{"formula": "CuAu-I-type MnPd", "xc": "DFT (r2SCAN)", "remark": "not the ground state", "density of states within about 0.2 eV of the Fermi level [states/eV per atom]": 0.341, "spin polarisation near the Fermi level [%]": -20.70, "largest spin moment on one atom [μB]": 4.247, "experimental value": "MnPd (CuAuI type, P4/mmm): ordered moment 4.4 μB (for Mn, 298 K, neutron diffraction)"}